{"formula": "rutile SnO2", "sg": "P42/mnm", "case": "C on O's site, net spin 1 μB at charge +3 and 0 μB at charge +2", "xc": "hybrid DFT (HSE06)", "remark": "it has rearranged away from the named sites; the same atoms are lower as another defect; one vibration describes it poorly; from an extrapolated curve; such values missed their lab check", "Huang Rhys factor (charge +2, from the geometry of charge +3)": 60}
{"formula": "alpha-quartz silica", "case": "hydrogen–phosphorus defect pair (Hᵢ–P_Si), total spin moment of 0 μB in the +2 charge state and 1 μB in the +1 charge state", "xc": "HISS", "remark": "it has rearranged away from the named sites; one charge is never the lowest (negative U); the pair isn't bound at some charges; one vibration describes it poorly; such values missed their lab check", "Huang Rhys factor (charge +2, from the geometry of charge +1)": 73, "effective phonon energy (charge +2, along the +2/+1 configuration coordinate) [meV]": 67, "effective phonon energy (charge +1, along the +2/+1 configuration coordinate) [meV]": 40}
{"formula": "monoclinic hafnium oxide", "case": "tin–carbon defect pair (Sn_Hf–C_O), O site, CN = 3 (Hf), d_avg = 2.08 Å, M = 1 μB (q = +1), 2 μB (q = 0)", "xc": "hybrid DFT (HSE06)", "remark": "one charge is never the lowest (negative U); the spin is unsure; one vibration describes it poorly; from an extrapolated curve; such values missed their lab check", "Huang Rhys factor (charge 0, from the geometry of charge +1)": 110}
{"formula": "HZO (HfZrO₄)", "sg": "Pc", "case": "nitrogen interstitial, total spin moment of 0 μB in the +1 charge state and 1 μB in the 0 charge state", "xc": "DFT (r2SCAN)", "remark": "one vibration describes it poorly; from an extrapolated curve; such values missed their lab check", "Huang Rhys factor (charge 0, from the geometry of charge +1)": 110}
{"formula": "4H-silicon carbide", "case": "hydrogen–oxygen defect pair (Hᵢ–O_C), quasi-cubic (k) C site, total magnetic moment 1 μB for q = 0 and 0 μB for q = -1, metastable configuration for q = 0", "xc": "hybrid DFT (HSE06)", "remark": "one vibration describes it poorly; from an extrapolated curve; such values missed their lab check", "Huang Rhys factor (charge -1, from the geometry of charge 0)": 20}
{"formula": "alpha-alumina", "case": "hydrogen–magnesium defect pair (Hᵢ–Mg_Al), net spin moment: 0 μB for charge 0, 1 μB for charge -1, metastable defect configuration for charge 0", "xc": "DFT (r2SCAN)", "remark": "one charge is never the lowest (negative U); one vibration describes it poorly; such values missed their lab check", "Huang Rhys factor (charge 0, from the geometry of charge -1)": 26, "effective phonon energy (charge 0, along the 0/-1 configuration coordinate) [meV]": 152, "effective phonon energy (charge -1, along the 0/-1 configuration coordinate) [meV]": 70}